DFT results

crystal; space group; case; theory; result
Rb₂SnH₅F; I4mm; uniaxial strain ∥ [100]: +0.75%; HSE06+BSE; median optical transition energy 6.273 eV
BaZrF₆; Fm-3m; -; HSE06+BSE; median optical transition energy 9.822 eV
Sr₃In₂O₆; I4/mmm; -; TM; median optical transition energy 7.037 eV
Sn₂SeTe; Cm; -; rev-vdW-DF2; median optical transition energy 1.945 eV
CsAlSe2; Immm; at 8 GPa; r2SCAN; median optical transition energy 7.038 eV
InGa₂AlSb₄; C2; -; r2SCAN; median optical transition energy 3.389 eV
K2NiF4-type Ca₂GeO₄; -; -; mBJ; median optical transition energy 10.87 eV
CuAu-I ordered InGaAs₂; -; -; r²SCAN+D3(BJ); median optical transition energy 3.816 eV
Al2SeSCl2; Pm; +1.2% uniaxial strain along [010]; rev-vdW-DF2; median optical transition energy 7.089 eV
Bi₂VAsO₈; I-4; lattice parameters set to Y₂VAsO₈ values; TASK; median optical transition energy 7.556 eV
PbB₂O₄; Cccm; -; HSE06+BSE; median optical transition energy 7.435 eV
stibnite Sb₂S₃; Pnma; -; r²SCAN+D3(BJ); median optical transition energy 3.422 eV
TeO₂H₂; P4/mmm; lattice parameters set to TeO₂F₂ values; rev-vdW-DF2; median optical transition energy 8.183 eV
anatase TiO₂; -; uniaxial strain ∥ [100]: -1%; PBEsol; "median optical transition energy 5.403 eV; E(ε) − E(0) 0.897 meV/atom; uniaxial stress (+ tensile, − compressive) -2.379 GPa"
wolframite-type MgMoO₄; -; -; PBEsol; median optical transition energy 5.526 eV
InGaAl4Sb4P2; Cm; -; mTASK; median optical transition energy 5.090 eV
Al₃B₃N₃SbP₂; P31m; under biaxial strain of +1.5% in the (0001) plane; PBEsol; "median optical transition energy 5.147 eV; E(ε) − E(0) 6.143 meV/atom; average in-plane normal stress (+ tensile, − compressive) 5.511 GPa"
In2GaAlN4; Amm2; -; r2SCAN; median optical transition energy 6.669 eV
In₃Al₂As₅; R3m; -; r2SCAN; median optical transition energy 4.254 eV
SiH4; I-43m; -; HSE06+BSE; median optical transition energy 6.365 eV
Y₂SiCrO₈; I-4; at 4 GPa; r2SCAN; median optical transition energy 4.997 eV
ZnTe; P42/mnm; +3% shear strain between [110] and [001]; r2SCAN; "median optical transition energy 4.723 eV; E(ε) − E(0) 1.575 meV/atom; τ 0.581 GPa"
Li₂O; Pnma; -; HSE06+BSE; median optical transition energy 7.774 eV
ZnIn₂SnSb₄; Fmm2; -; r2SCAN; median optical transition energy 2.756 eV
Pb₂HfSnO₆; P4/mmm; -; r²SCAN+rVV10; median optical transition energy 6.667 eV
cubic antiperovskite Ca₃GeO; Pm-3m; at 2 GPa; LAK; median optical transition energy 2.389 eV
Zr₂SOH₂Br₂; Pm; shear strain of +3.6% between the [100] and [010] directions; r²SCAN+rVV10; "median optical transition energy 5.969 eV; E(ε) − E(0) 4.900 meV/atom; τ 2.528 GPa"
tetragonal InTe; I4/mcm; +2.4% uniaxial strain along [001], other dimensions held; r2SCAN; "median optical transition energy 3.263 eV; E(ε) − E(0) 3.270 meV/atom; uniaxial stress (+ tensile, − compressive) 1.328 GPa"
Ba₂MgSeO₆; Fm-3m; under biaxial strain of +2.4% in the (001) plane; PBEsol; "median optical transition energy 8.778 eV; E(ε) − E(0) 8.176 meV/atom; average in-plane normal stress (+ tensile, − compressive) 4.419 GPa"
HfZr₂S₄Se₂; P-3m1; -; rev-vdW-DF2; "median optical transition energy 2.799 eV; direction-averaged hole mass m_h (harmonic mean) 0.304 m_e"
cinnabar HgTe; -; under uniaxial strain of -3.6% in the [0001] direction, other dimensions fixed; r2SCAN; "median optical transition energy 2.869 eV; E(ε) − E(0) 5.327 meV/atom; uniaxial stress (+ tensile, − compressive) -1.493 GPa"
Cd₄ZnS₅; I-4m2; -; rSCAN; median optical transition energy 6.262 eV